| formula | space group | system | method | remark | result | lab value |
|---|---|---|---|---|---|---|
| BGa5InSb7 | R3m | - | LDA | doubtful: it includes the strain energy of another functional's geometry | enthalpy of formation 0.04 eV/atom | - |
| C4H4GaI3N2 | P-1 | biaxial ε_∥ = +0.8%, (001) plane | HSE06+D3(BJ) | doubtful | electron band mass 5.02 mₑ | - |
| indium(III) nitride | - | - | MACE-MPA-0 (machine-learned potential) | - | enthalpy of formation 0.03 eV/atom | formation enthalpy = -4.8 kcal/mol (298 K) |
| ordered Ba0.5Sr0.5Cl2 | P4/mmm | biaxial ε_∥ = +0.8%, (110) plane | TASK | - | computed bandgap 7.51 eV | - |
| orthorhombic copper germanium selenide | - | - | PBEsol | - | electronic density of states near the Fermi level (within about 0.2 eV) 0.153 states/eV per atom | - |
| Ba2CdN2 | I4/mmm | +1% uniaxial strain along [110] | PBEsol | - | total energy per atom referenced to zero strain 0.506 meV/atom; uniaxial stress (tension positive) 0.768 GPa | - |
| PbHg3Te4 | R3m | - | PBEsol | - | reciprocal of the direction-averaged inverse hole effective mass 0.462 mₑ | - |
| TlCuSe | P63/mmc | - | BEEF-vdW | - | ν_H 0.300; polycrystalline longitudinal elastic wave velocity v_l 2.829 km/s; transverse elastic wave velocity in the polycrystal 1.513 km/s; elastic Debye temperature θ_D 170.8 K | - |